HSE06 gives lanthanum at the hafnium position in hafnium oxide HfO2 [Pca21] (charge +1, spin 1, about C1 symmetry, nucleus: Hf with 7 O at 2.03 to 2.26 Å, 8.28 Å from the atom with the most spin) (remark: a lower, rearranged state exists; the defect's images may have set the spin's place; the electron may be partly the host's own; the isotropic part lacks core polarization) an A_iso(¹⁷⁷Hf) of 6.39 MHz and an axial part (A∥ − A_iso)/2 of the ¹⁷⁷Hf hyperfine tensor of 2.53 MHz.
HSE06 gives tantalum at the hafnium position adjacent to an oxygen vacancy in ordered Hf0.5Zr0.5O2 [Pc] (polar orthorhombic phase, Hf and Zr in alternate (001) planes, charge 0, spin 1/2, on the O site with 2 Hf and 2 Zr at a mean 2.19 Å, about C1 symmetry, nucleus: Hf with 6 O at 2.02 to 2.23 Å, 3.52 Å from the atom with the most spin) (remark: hardly checked against measurements for such a metal; the isotropic part lacks core polarization) an A_iso(¹⁷⁷Hf) of -8.12 MHz and an axial part (A∥ − A_iso)/2 of the ¹⁷⁷Hf hyperfine tensor of 0.51 MHz.